Calculated properties

formula; space group; case; method; remark; result
Hf₂Se₆Zr; #148; sheet, N = 2 layers; r2SCAN+D3(BJ)-ATM; -; calculated minimum direct band gap 1.583 eV
orthorhombic CaCl₂(010); #58; film 19.2 angstroms in thickness; PBE; doubtful: it includes the strain energy of another functional's geometry; surface energy 0.24 J/m²
Al₅Ga₂InSe₈; -; sheet; PBE+D3(BJ); doubtful; IP 5.81 eV
MoS₄Ta; #187; neutral Ta antisite on the Mo site, 24-site supercell; PBE+D3(BJ); -; "mean outward relaxation of the nearest neighbours around the defect 0.027 Å; maximum displacement of a host atom from its unrelaxed position 0.029 Å"
MoS₃SeW; #8; sheet, 1-layer-thick film; HSE06@PBE; doubtful; electron affinity 3.66 eV
P₂W; #12; As atom occupying a P lattice site (8-fold site), site fraction 1/24; PBEsol; -; near-Fermi-level density of states (DOS, window half-width ≈ 0.4 eV) 0.304 states/eV per atom
CO₆Si₂; #5; -; PBE; -; "calculated largest gap near EF 6.157 eV; calculated energy of the lowest unoccupied state relative to the highest occupied state 6.157 eV"
Hf2Zr2Se5Te3; Pm; sheet, 2 layers; PBE+D3(BJ); -; "mean nearest-neighbour (NN) spacing 2.719 Å; separation of the outermost nuclei along the surface normal 9.800 Å; mean spacing of neighbouring layers 6.347 Å"
HfO₄Sn(001); #13; film 10.6 angstroms in thickness; HSE06@PBE; -; calculated energy band gap 3.87 eV
Ta3Nb3C2N; P3; -; LAK; -; near-Fermi-level density of states (DOS, window half-width ≈ 0.4 eV) 0.321 states/eV per atom
GeSb₄SnTe₈; #10; sheet, 1-layer-thick film; HSE06@PBE; -; calculated minimum direct band gap 1.017 eV
Ge₂NiTi(100); #31; film 7.7 angstroms in thickness; r2SCAN; -; electron work function 4.42 eV